First-principles data

GaEt3 adsorbed on hydroxylated monoclinic HfO2(001), with 7.6 bridging OH per nm², molecularly adsorbed at 0.95 per nm² | r2SCAN+rVV10 | length of the shortest adsorbate-to-surface Ga-O bond: 2.08 Å | largest adsorption-induced change in Ga-C bond length: 0.033 Å